DFT-HSE06 run on TiSnF₆ (space group P2/c, #13) finished: computed single-layer band gap = 4.69 eV
r²SCAN+rVV10 run on MgHgCl4 (space group C2/m) finished: layer thickness between outermost atomic planes = 2.90 angstrom, d_interlayer (bulk) = 5.81 angstrom, shortest interatomic distance between layers = 3.60 angstrom
r²SCAN+U run on Ni0.5Fe0.5CO3 (space group R-3c), random alloy finished: V/N = 9.4 Å³/atom
DFT-r2SCAN run on Y5Ge3C (space group P63/mcm), (10-10) surface, ending in Ge over Y finished: direction-averaged surface stress (tensile positive) = 0.3 N/m
DFT-r2SCAN run on La₂Sc₂O₅ (space group Imma, #74), (0 1 1)-oriented surface, top layer a half-occupied layer of Sc, then O finished: direction-averaged surface stress (tensile positive) = 0.7 N/m
r²SCAN with HSE06 band edges run on w-BN (space group P63mc), interstitial H, in the growth that favours it most (remark: further charges may be stable) finished: formation energy ΔEf with the Fermi level at the center of the bandgap = 5.57 eV
r²SCAN+rVV10 run on GeSbS (space group Pnna, #52) finished: computed single-layer band gap = 2.29 eV, computed monolayer bandgap with SOC = 2.18 eV
r²SCAN+rVV10 run on Mg3ZnTe4 (space group P-43m), (210) surface, ending in Te over 2 Mg, from the bulk band edges finished: valence band maximum below the vacuum level = 6.07 eV